{"formula": "SiI₂OCH(CH₃)₂ on the Si/Ti-terminated C54 TiSi₂(131) surface (a < b < c setting)", "xc": "rev-vdW-DF2", "remark": "some starts fell apart, so it may be short-lived", "total net Bader charge summed over the adsorbate atoms [e]": -0.72, "work function change upon adsorption at one adsorbate per 1.11 nm² [eV]": -0.06, "ω_max of the adsorbate (harmonic) [cm⁻¹]": 3048}
{"formula": "CH2CH2I adsorbed on Mo(110) precovered with 1.1 PhMe per nm²", "case": "periodic surface cell of 1.75 square nanometres", "xc": "rev-vdW-DF2", "remark": "an adsorbed state may be short-lived", "total net Bader charge summed over the adsorbate atoms [e]": -0.66, "change in work function due to adsorption [eV]": 0.08, "ω_max of the adsorbate (harmonic) [cm⁻¹]": 3035}
{"formula": "Ru(acac)2(CO)2 adsorbed on Ru(0001) precovered with 4.4 C2H5 per nm²", "case": "1.59 nm² cell, acac: acetylacetonate", "xc": "rev-vdW-DF2", "remark": "the layer rearranges into a higher form than its reference, and a lower one may exist; the search may have missed a lower arrangement of the layer", "total net Bader charge summed over the adsorbate atoms [e]": -1.38, "change in work function due to adsorption [eV]": -0.19, "ω_max of the adsorbate (harmonic) [cm⁻¹]": 3108}
{"formula": "O* on Al-terminated RuAl(100) pre-covered with 13.0 O nm⁻²", "case": "periodic surface cell of 1.07 square nanometres", "xc": "rev-vdW-DF2", "remark": "the surface itself rearranges; the layer rearranges into a lower form than its reference; may include a further rebuilding of the surface", "total net Bader charge summed over the adsorbate atoms [e]": -1.61, "change in work function due to adsorption [eV]": -0.10, "ω_max of the adsorbate (harmonic) [cm⁻¹]": 712}
{"formula": "SiH3SiH2SiH2 adsorbed on Si-terminated PtSi(011) (axes b < a < c) precovered with 15.8 Si per nm²", "case": "1.58 nm² cell", "xc": "rev-vdW-DF2", "remark": "the surface itself rearranges; the layer rearranges into a lower form than its reference; the search may have missed a lower arrangement of the layer", "total net Bader charge summed over the adsorbate atoms [e]": 0.09, "change in work function due to adsorption [eV]": 0.03, "ω_max of the adsorbate (harmonic) [cm⁻¹]": 2157}
{"formula": "Rh(EtCp)(cod) adsorbed on Rh(111) precovered with 10.2 H per nm²", "case": "1.57 nm² cell, cod: 1,5-cyclooctadiene", "xc": "rev-vdW-DF2", "total net Bader charge summed over the adsorbate atoms [e]": 0.28, "change in work function due to adsorption [eV]": -1.52, "ω_max of the adsorbate (harmonic) [cm⁻¹]": 3119}
{"formula": "dicobalt hexacarbonyl tert-butylacetylene adsorbed on bare rutile TiO2(110)", "case": "coverage 0.65 per nm², intact", "xc": "r2SCAN+rVV10", "q_ads (Bader, net) [e]": 0.03, "E_vac(after adsorption) − E_vac(before adsorption) [eV]": -1.06}
{"formula": "atomic hydrogen adsorbed on the Si-terminated (111) surface of NiSi₂ with 5.2 preadsorbed CH₃ per nm²", "case": "periodic surface cell of 1.15 square nanometres", "xc": "rev-vdW-DF2", "total net Bader charge summed over the adsorbate atoms [e]": -0.62, "change in work function due to adsorption [eV]": -0.02, "ω_max of the adsorbate (harmonic) [cm⁻¹]": 1969}
{"formula": "O2 adsorbed on hydroxylated tetragonal SrTiO3(001), SrO-ended, with 3.3 OH that bridge two Sr and 3.3 lattice OH per nm²", "case": "coverage 0.83 per nm², intact", "xc": "r2SCAN+rVV10", "remark": "the real surface's reconstruction is left out; the surface is metastable, as it has a lower form", "q_ads (Bader, net) [e]": -0.03, "E_vac(after adsorption) − E_vac(before adsorption) [eV]": -0.02, "modulus of the adsorbate's Hirshfeld-projected spin magnetic moment [μB]": 1.96}
{"formula": "adsorption structure of AsH₃ on bare, non-hydroxylated β-Si₃N₄(0001)", "case": "adsorbed as the whole molecule, 0.67 per square nanometre", "xc": "r2SCAN+rVV10", "remark": "the surface is metastable, as it has a lower form; at best metastable, as a reacted form is lower in r2SCAN+rVV10", "q_ads (Bader, net) [e]": 0.11, "E_vac(after adsorption) − E_vac(before adsorption) [eV]": -0.66}
{"formula": "CHCHC* on O-precovered Ir(211), 5.5 O nm⁻²", "case": "periodic surface cell of 1.09 square nanometres", "xc": "rev-vdW-DF2", "total net Bader charge summed over the adsorbate atoms [e]": -0.36, "change in work function due to adsorption [eV]": -0.31, "ω_max of the adsorbate (harmonic) [cm⁻¹]": 3052}
{"formula": "clean Ag(111) surface with adsorbed methanol", "case": "adsorbed as the whole molecule, 0.87 per square nanometre", "xc": "r2SCAN+rVV10", "q_ads (Bader, net) [e]": -0.01, "adsorbate-induced work function change [eV]": -0.48}